First-principles data

Q: What does MACE-MPA-0 (machine-learned potential) give for the neutral Al self-interstitial in ordered In0.5Al0.5P [Aem2, #39] (32-atom supercell, elemental reference states)?
A: The defect formation enthalpy ΔHf is 1.8 eV.